Computed values

Mg2TiPd9 [P4/mmm] by r2SCAN+SOC -> density of states N(E) averaged over approximately EF ± 0.4 eV 0.795 states/eV per atom
La2Pd2SiGe3 [Amm2] by PET-OMat-S (machine-learned potential) -> ΔHf -0.8 eV atom⁻¹
NaICl2 [P63/mmc], Se substituting for I, 1 in 8 by PBEsol -> total magnetic moment per cell 1 Bohr magnetons, maximum local spin moment 0.504 Bohr magnetons
Al6AsSb5 [C2], P substituting for Sb (site 2 of 3), 1 in 20 by BEEF-vdW -> calculated largest eigenvalue gap in the neighborhood of the Fermi level 1.148 eV, calculated E_LUMO − E_HOMO 1.148 eV
SrMg3Hf2Zr2Sb8 [C2/m] by PET-OMat-S (machine-learned potential) -> Hill-averaged shear modulus GH 23.10 GPa, modulus of elasticity (Hill average) 60.87 GPa, largest normal-mode wavenumber at the simulation cell's Brillouin-zone center 205.7 cm⁻¹, enthalpy of mixing ΔH_mix from the P2/m end members Mg2HfZrSb4 and Sr2HfZrSb4 23.47 meV per atom, Poisson's ratio (Hill) 0.317, polycrystalline P-wave velocity 3.665 km s⁻¹
Y3Se2 [R-3c] by PET-OMat-S (machine-learned potential) -> average volume per atom 27 Å^3/atom
Ta3Nb2TiC6 [P-1] by AM05 -> density of states N(E) averaged over approximately EF ± 0.4 eV 0.336 states/eV per atom
BeTl2GeTe4 [I-42m], (001) surface, 9.8 Å film by r²SCAN -> surface energy per unit area 0.5 J m⁻²
Ir3Rh5 [P4/mmm], (110) surface plane, 3.8-Å-thick slab by r²SCAN -> density of states N(E) averaged over approximately EF ± 0.2 eV 1.912 states/eV per atom
SrRh4Si3 [P4/mmm], neutral Si vacancy (8-fold site), 32-atom cell, from the pure elements by PBEsol -> defect formation enthalpy ΔHf 5.4 eV
Sr2OPo [P4/nmm], (100) surface plane, 9.6-Å-thick slab by HISS -> calculated band gap Eg 2.1 eV
Hf5ScRu4Ga2 [I4/mmm] by r2SCAN+SOC -> average volume per atom 17 Å^3/atom
Hf5Zr2N2 [C2/m] by PBEsol -> lowest zone-centre optic mode frequency (negative when imaginary) 81.88 cm⁻¹
Hf2CuIn [I4/mmm], (100) surface, 8.8 Å film by r²SCAN -> workfunction 4.1 eV
GaAlNP [Cm], Vac_Ga× center (next to 2 N), 36-atom simulation cell by HSE06 -> calculated largest eigenvalue gap in the neighborhood of the Fermi level 0.309 eV, calculated E_LUMO − E_HOMO 0.000 eV
SrZnBiH [P3m1] by GLLB-SC -> direction-averaged hole mass mh (harmonic mean) 0.064 m_e